First-principles data

Calculations on SiH(NMe2)3 adsorbed on Si(110), with one H on each top Si atom (0.80 intact molecules per nm²) with r²SCAN+rVV10 yield a deformation energy of the surface of 0.01 eV, a deformation energy of the adsorbate of 0.01 eV, an interaction energy of the deformed adsorbate and surface of -0.53 eV and a nonlocal dispersion term of the adsorption energy of -0.40 eV.
Calculations on atomic O adsorbed on α-cristobalite SiO2(101) with 4.9 Si-H per nm² (coverage of 0.61 × 10¹⁴ cm⁻²) with r²SCAN+rVV10 (remark: at best metastable, as a reacted form is lower in r2SCAN+rVV10; a bond of the surface opens) yield a deformation energy of the surface of 3.48 eV, an interaction energy of the deformed adsorbate and surface of -4.74 eV, a nonlocal dispersion term of the adsorption energy of -0.08 eV, a zero-point energy change on adsorption of 0.10 eV and a highest harmonic wavenumber of the adsorbate of 939 cm-1.
Calculations on H2S on β-Si3N4(10-10) with surface coverages of 4.5 NH2/nm² and 4.5 NH/nm² (0.76 intact molecules per nm²) with r²SCAN+rVV10 yield a deformation energy of the surface of 0.10 eV, a deformation energy of the adsorbate of 0.01 eV, an interaction energy of the deformed adsorbate and surface of -0.55 eV, a nonlocal dispersion term of the adsorption energy of -0.17 eV, a zero-point energy change on adsorption of 0.06 eV and a highest harmonic wavenumber of the adsorbate of 2623 cm-1.
With r²SCAN+rVV10, we obtain for SiH3(NEt2) adsorbed on fluorinated α-Al2O3(0001), with 15.3 bridging F per nm² (0.73 intact molecules per nm²) a deformation energy of the surface of 0.01 eV, a deformation energy of the adsorbate of 0.04 eV, an interaction energy of the deformed adsorbate and surface of -0.49 eV and a nonlocal dispersion term of the adsorption energy of -0.35 eV.
Calculations on CF2 adsorbed on bare monoclinic HfO2(-111) (coverage 0.76 per nm², intact) with r²SCAN+rVV10 (remark: at best metastable, as a reacted form is lower in r2SCAN+rVV10) yield a deformation energy of the surface of 0.88 eV, a deformation energy of the adsorbate of 0.19 eV, an interaction energy of the deformed adsorbate and surface of -3.06 eV, a nonlocal dispersion term of the adsorption energy of -0.18 eV, a zero-point energy change on adsorption of 0.10 eV and a highest harmonic wavenumber of the adsorbate of 1115 cm-1.
Calculations on AlHMe2 adsorbed on hydroxylated anatase TiO2(001), with 4.7 terminal OH per nm² (0.78 intact molecules per nm²) with r²SCAN+rVV10 (remark: the real surface's reconstruction is left out; at best metastable, as a reacted form is lower in r2SCAN+rVV10) yield a deformation energy of the surface of 0.68 eV, a deformation energy of the adsorbate of 0.46 eV, an interaction energy of the deformed adsorbate and surface of -2.77 eV and a nonlocal dispersion term of the adsorption energy of -0.30 eV.